Simulation summary

DFT (r2SCAN) predicts that CaNpO4 (space group C2/m, no. 12) has a m_e*[100] of 5.3 m_0 and an electron effective mass along the b axis of 7.8 m_0.